First-principles data

optB88-vdW//r2SCAN+rVV10 gives the reaction [C6H6N]* + Ta(NtBu)(NMe2)3 → NMe2* + [C6H6N]Ta(NtBu)(NMe2)2 (Ta(NtBu)(NMe2)3 = (tert-butylimido)tris(dimethylamido)tantalum) at a full inhibitor layer of aniline (bound by aniline → C6H6N* + ½ H2; 5.4 per nm²) on Cu (111), bare (1.48 nm² cell) (remark: not checked against measurements; a surface atom is drawn up, over an unknown barrier) a reaction energy from the separated reactants to the adsorbed products of -0.04 eV and a ΔE, separated reactants → separated products of 1.57 eV.
r2SCAN+rVV10 predicts that the reaction MoCl5 → MoCl4* + Cl* at a full inhibitor layer of CF3C2H4SH (bound by CF3C2H4SH → C3H4SF3* + ½ H2; 5.6 per nm²), less one molecule per cell, on clean TiN(100) surface (1.78 nm² cell) (remark: not checked against measurements; a product has no bond to the surface, and might desorb) has a reaction energy from the separated reactants to the adsorbed products of -1.26 eV.
r2SCAN+rVV10 gives the reaction Al(iBu)3 → Al(iBu)2* + iBu* (Al(iBu)3 = triisobutylaluminium) at a full inhibitor layer of aniline (bound by aniline → C6H6N* + ½ H2; 2.7 per nm²), less one molecule per cell, on W (110), bare (1.48 nm² cell) (remark: not checked against measurements) a reaction energy from the separated reactants to the adsorbed products of -1.91 eV.
rev-vdW-DF2//r2SCAN+rVV10 gives the reaction Ru(tmm)(CO)3 → Ru(tmm)(CO)2* + CO* (Ru(tmm)(CO)3 = tricarbonyl(trimethylenemethane)ruthenium) at a full inhibitor layer of phenylphosphonic acid (bound by PhPO3H2 → PC6H6O3* + ½ H2; 1.9 per nm²), less one molecule per cell, on Ru (0001), bare (1.57 nm² cell) (remark: not checked against measurements) a reaction energy from the separated reactants to the adsorbed products of -3.41 eV.
ωB97M-V//r2SCAN+rVV10 with a CCSD(T) cluster correction predicts that the reaction Si-H* + Si3H8 → Si-SiH3* + SiH3(SiH3) on (110)-oriented silicon terminated with one hydrogen per topmost surface atom (1.25 nm² cell) (remark: not checked against measurements) has a reaction energy from the separated reactants to the adsorbed products of -0.43 eV, a ΔE, separated reactants → separated products of -0.20 eV and a ΔE_des (gaseous product) of 0.24 eV.
RPBE//r2SCAN+rVV10 predicts that the reaction C4H9S* + H2 → BuSH + H* at a full inhibitor layer of butanethiol (bound by BuSH + OH* → C4H9S* + H2O; 3.8 per nm²) on disordered RuO2 layer on Ru(0001), with 3.8 OH per nm² (a model of ruthenium's native oxide) (1.57 nm² cell) (remark: r2SCAN+rVV10 missed its lab check on layers' densities and losses; its electronic state is in doubt; one patch of a glass that a learned potential made; other bonds change too) has a ΔE, separated reactants → separated products of -0.03 eV.
optB88-vdW//r2SCAN+rVV10 predicts that the reaction C2H3O2* + H2O → AcOH + OH* at a full inhibitor layer of acetic acid (bound by AcOH + OH* → C2H3O2* + H2O; 6.7 per nm²) on amorphous HfO2 with 6.7 OH per nm² (1.19 nm² cell) (remark: r2SCAN+rVV10 missed its lab check on layers' densities and losses; one patch of a glass that a learned potential made) has a reaction energy from the separated reactants to the adsorbed products of 0.25 eV, a ΔE, separated reactants → separated products of 1.02 eV and a ΔE_des (gaseous product) of 0.77 eV.
optB88-vdW//r2SCAN+rVV10 predicts that the reaction Ru(PhEt)(Et-chd·H)* + H2 → Ru(Et-chd·H)(H2)* + PhEt (with further changes of bonds, with the co-reactant's H-H bond parted) on hydroxylated monoclinic ZrO2(-111), with 4.5 bridging OH per nm², carrying the product of O-H* + Ru(PhEt)(Et-chd) → O-Ru(PhEt)(Et-chd·H)* (1.33 nm² cell) (remark: not checked against measurements; other bonds change too) has a reaction energy from the separated reactants to the adsorbed products of -0.42 eV, a ΔE, separated reactants → separated products of 0.45 eV and a ΔE_des (gaseous product) of 0.87 eV.
optB88-vdW//r2SCAN+rVV10 predicts that the reaction aniline → NHPh* + H* (by N-H scission, with the H going to the surface's N) on bare TaN(100), cubic phase, distorted (1.54 nm² cell) (remark: not checked against measurements; a structure isn't fully relaxed; its electronic state is in doubt; the ideal slab's distortion is peculiar to this cell) has an adsorbed-product state energy with respect to the isolated reactants (with annealing of the surface) of -1.77 eV.
HSE06-D3(BJ)//r2SCAN+rVV10 predicts that the reaction Ru(PhEt)(Et-chd·H)* + H2 → RuH(PhEt)(Et-chd·H)* + H* (with that H on an atom that held the fragment) on β-Si3N4(0001) with 6.0 OH and 6.0 NH per nm², carrying the product of O-H* + Ru(PhEt)(Et-chd) → O-Ru(PhEt)(Et-chd·H)* (1.50 nm² cell) (remark: not checked against measurements; a product has no bond to the surface, and might desorb; other bonds change too; the slab has a lower form) has a reaction energy from the separated reactants to the adsorbed products of -0.94 eV.
optB88-vdW//r2SCAN+rVV10 predicts that the reaction RuCpEt(CO)2 → C9H9O2Ru* + H* (by C-H scission; RuCpEt(CO)2 = dicarbonyl(cyclopentadienyl)(ethyl)ruthenium) on wurtzite CoO(0001) with 5.7 bridging OH per nm² (a model of native cobalt oxide) (1.40 nm² cell) (remark: not checked against measurements; this method nearly closes the oxide's gap) has a reaction energy from the separated reactants to the adsorbed products of -0.58 eV.
ωB97M-V//r2SCAN+rVV10 gives the reaction O-H* + Ru(tmm)(CO)3 → O-Ru(CO)3(tmm·H)* (Ru(tmm)(CO)3 = tricarbonyl(trimethylenemethane)ruthenium) at a full inhibitor layer of octylphosphonic acid (bound by OctPO3H2 + OH* → PC8H18O3* + H2O; 4.1 per nm²), less one molecule per cell, on amorphous SiO2 with 4.1 OH/nm² (1.45 nm² cell) (remark: not checked against measurements; one patch of a glass that a learned potential made; the reference layer relaxed to a lower form; the slab has a lower form) a reaction energy from the separated reactants to the adsorbed products of 0.65 eV.
r2SCAN+rVV10 gives the reaction MoO2Cl2 → MoO2Cl2* (between the inhibitors) at a full inhibitor layer of CF3C2H4SH (bound by CF3C2H4SH → C3H4SF3* + ½ H2; 5.9 per nm²) on Mo (110), bare (1.54 nm² cell) (remark: not checked against measurements; other bonds change too; the inhibitors move aside, over an unknown barrier) a reaction energy from the separated reactants to the adsorbed products of -2.46 eV.
rev-vdW-DF2//r2SCAN+rVV10 gives the reaction O-H* + Ru(cymene)(chd) → O-Ru(cymene)(chd·H)* (Ru(cymene)(chd) = (1,3-cyclohexadiene)(p-cymene)ruthenium) on amorphous MoO3 with 4.1 OH/nm² (model of the native oxide on Mo) (1.46 nm² cell) (remark: not checked against measurements; one patch of a glass that a learned potential made) an adsorbed-product state energy with respect to the isolated reactants (with annealing of the surface) of -1.05 eV.
RPBE//r2SCAN+rVV10 gives the reaction MoO2Cl2 → MoOCl2* + O* on Co(0001) precovered with one monolayer of H in threefold fcc hollows (0.84 nm² cell) (remark: not checked against measurements) a reaction energy from the separated reactants to the adsorbed products of 3.47 eV.
rev-vdW-DF2//r2SCAN+rVV10 gives the reaction MoCl5 → MoCl4* + Cl* at a full inhibitor layer of bis(dimethylamino)dimethylsilane (bound by SiMe2(NMe2)2 → SiC4H12N* + C2H6N*; 1.3 per nm²) on bare (001) face of TiSi2 in the C54 structure (Strukturbericht notation) (1.57 nm² cell) (remark: not checked against measurements; other bonds change too; the inhibitors move aside, over an unknown barrier; the slab has a lower form) a reaction energy from the separated reactants to the adsorbed products of -5.16 eV.